Calculated properties

Cr$_{2}$Th$_{3}$N$_{6}$ in I4/mmm; r2SCAN; bulk modulus B 212 GPa